First-principles data

Q: What does r²SCAN on r²SCAN+rVV10 geometries give for a free-standing Hf₀.₅Zr₀.₅O₂ slab (parent phase: tetragonal P42/nmc, orientation: (101), cation layers: 6) (indexed on a 3.6 × 3.6 × 5.2 Å cell, Hf and Zr in alternate planes, bare, doped with 2 Gd for Hf and 1 O vacancy per 45 Å² cell, dopants in the middle layers) (remark: not checked against measurements; the doped film is only metastable)?
A: The dopant solution energy (bixbyite Gd₂O₃ consumed, monoclinic HfO₂ formed) is -0.239 eV per Gd and the magnitude of the change in the vacuum-level step ΔE_vac due to doping is 0.47 eV.